- Pt (#225), (311)-oriented surface, 15.4 Å thick slab, stepped cut, 2.79 × 9.24 Å surface cell: DFT-r2SCAN (remark: a lower, probably false magnetic state was set aside) work function 5.62 eV [lab value: Pt (Fm-3m): work function = 5.6 eV (approximate value)]
- TiN (#225), crystal surface cut parallel to the (7 11 9) plane, bulk-terminated steps on Ti-terminated (111) terraces, second most stable edge termination in PBEsol at chemical potentials midway between the elemental limits, lowest-coordinated atom Ti (CN = 2), stoichiometric: r2SCAN+rVV10 on rescaled PBEsol geometries (remark: not checked against measurements; run without spin, though a magnetic state lies lower) work function 4.27 eV
- 2 ML of pseudomorphic Pd on Cu(100): DFT-PBEsol (remark: the added element's arrangement is assumed) work function 5.36 eV
- Co (#225), (301)-oriented surface, stepped surface with (100) terraces, unreconstructed: DFT-PBEsol (remark: not checked against measurements) work function 4.45 eV [lab value: Co (fcc, Fm-3m): work function = 5 eV]
- Al(111) slab with 3% in-plane biaxial tensile strain: RPBE work function 3.85 eV
- TiSi (#62), (110)-oriented surface, FeB-type structure, axes b < c < a, 15.9 Å slab, relaxed in the 1×1 cell, cut between atomic planes 0.47 Å apart, with Ti outermost on both sides: DFT-r2SCAN work function 4.05 eV
- W (Im-3m), (211) surface, unreconstructed: RPBE on rescaled PBEsol geometries (remark: not checked against measurements) work function 4.19 eV [lab value: work function = 4.5 eV ((211) face, photoelectric)]
- Ti (#194), crystal surface cut parallel to the (1 1 2̄ 11) plane, stepped surface with (0001) terraces, unreconstructed: DFT-PBEsol (remark: not checked against measurements) work function 3.85 eV
- WSi₂ (#139), (111)-oriented surface, C11b phase, 16.3 Å thick slab, relaxed (1×1) surface cell, cleaved across a 0.37 Å interlayer spacing, both faces Si-terminated: DFT-r2SCAN work function 4.55 eV [lab value: WSi2 (I4/mmm): work function = 4.7 eV (approximate mid-value of reported values)]
- Rh (#225), triangular Rh_6 island on the (111) face, no reconstruction, monatomic height, on regular lattice sites, (6×6) surface cell, bounded by B-type steps with triangular microfacets: DFT-PBEsol work function 4.90 eV
- 2 ML of pseudomorphic Mo on Ru(0001): DFT-PBEsol (remark: the added element's arrangement is assumed) work function 5.07 eV
- PtCu₃ (#221), (100)-oriented surface, L1_2 structure, 18.4 Å thick slab relaxed in a 1×1 surface cell, cleaved between planes 1.84 Å apart, Cu+Pt terminated on one side and Cu terminated on the other: DFT-r2SCAN work function (on the side cut with Cu and Pt outermost) 5.24 eV, work function (on the side cut with Cu outermost) 4.59 eV
- PdSi (Pnma), (001) surface, MnP-type structure, axes b < a < c, 18.4 Å slab, with a stepped cut in a cell of 6.56 × 6.56 Å at 116°: DFT-r2SCAN work function 4.94 eV
- Ir (#225), crystal surface cut parallel to the (11 9 1̄) plane, stepped surface with (110) terraces, unreconstructed: LDA on rescaled PBEsol geometries (remark: not checked against measurements) work function 5.29 eV